Crystal; Case; Method; Result
Sr/Si co-substituted GaN in the layered hexagonal phase, kept flat, with cation-site fractions of 4.17% and 4.17%, respectively; 0 GPa, Ga44Sr2Si2N48 quasirandom supercell, single configuration; r²SCAN+rVV10; "ECN(Ga) 3.6; mean bond distance of Ga to its bonded neighbours 1.947 angstrom; ECN(Sr) 4.6; mean bond distance of Sr to its bonded neighbours 2.336 angstrom; ECN(Si) 4.5; mean bond distance of Si to its bonded neighbours 1.863 angstrom"
zinc blende GaN with Be on 8.33% of the cation sites and Ge on 8.33% of the cation sites; stress-free, one quasi-random Ga40Be4Ge4N48 cell; r²SCAN+rVV10; "ECN(Ga) 4.0; mean bond distance of Ga to its bonded neighbours 1.940 angstrom; ECN(Ge) 4.0; mean bond distance of Ge to its bonded neighbours 1.874 angstrom; ECN(Be) 3.9; mean bond distance of Be to its bonded neighbours 1.807 angstrom"
layered hexagonal (held flat) GaN with Mg on 12.5% of the cation sites and W on 4.17% of the cation sites; stress-free, one quasi-random Ga40Mg6W2N48 cell; r²SCAN+rVV10; "ECN(Ga) 3.7; mean bond distance of Ga to its bonded neighbours 1.956 angstrom; ECN(Mg) 4.1; mean bond distance of Mg to its bonded neighbours 2.074 angstrom; ECN(W) 4.0; mean bond distance of W to its bonded neighbours 1.908 angstrom"
zinc blende GaN with Ca on 25% of the cation sites and Sn on 25% of the cation sites; stress-free, one quasi-random Ga24Ca12Sn12N48 cell; r²SCAN+rVV10; "ECN(Ga) 3.8; mean bond distance of Ga to its bonded neighbours 1.967 angstrom; ECN(Sn) 3.9; mean bond distance of Sn to its bonded neighbours 2.075 angstrom; ECN(Ca) 4.0; mean bond distance of Ca to its bonded neighbours 2.278 angstrom"
NaCl-type GaN with 25% Zn and 25% Sn substitution on the cation sublattice; 0 GPa, Ga24Zn12Sn12N48 quasirandom supercell, single configuration; r²SCAN+rVV10; "ECN(Ga) 5.4; mean bond distance of Ga to its bonded neighbours 2.101 angstrom; ECN(Sn) 6.0; mean bond distance of Sn to its bonded neighbours 2.178 angstrom; ECN(Zn) 5.7; mean bond distance of Zn to its bonded neighbours 2.222 angstrom"
cubic zinc blende GaN with As replacing 2.08% of the anions; variable-cell relaxation to zero stress, Ga48N47As supercell; r²SCAN+rVV10; "ECN(Ga) 4.0; mean bond distance of Ga to its bonded neighbours 1.951 angstrom; ECN(N) 4.0; mean bond distance of N to its bonded neighbours 1.949 angstrom; ECN(As) 4.0; mean bond distance of As to its bonded neighbours 2.256 angstrom"
rock-salt GaN with 18.8% of the cations replaced by Ca and 6.25% of the N atoms removed for charge neutrality; 0 GPa, Ga39Ca9N45 quasirandom supercell, single configuration; r²SCAN+rVV10; "ECN(Ga) 4.4; mean bond distance of Ga to its bonded neighbours 2.030 angstrom; ECN(Ca) 5.5; mean bond distance of Ca to its bonded neighbours 2.419 angstrom; ECN(N) 4.2; mean bond distance of N to its bonded neighbours 2.051 angstrom"
Ca/Hf co-substituted GaN in the layered hexagonal phase, kept flat, with cation-site fractions of 8.33% and 8.33%, respectively; +2% biaxial strain relative to the wurtzite phase's (0001) plane, one Ga40Ca4Hf4N48 SQS cell; r²SCAN+rVV10; "ECN(Ga) 3.3; mean bond distance of Ga to its bonded neighbours 1.908 angstrom; ECN(Ca) 4.4; mean bond distance of Ca to its bonded neighbours 2.229 angstrom; ECN(Hf) 4.4; mean bond distance of Hf to its bonded neighbours 2.070 angstrom"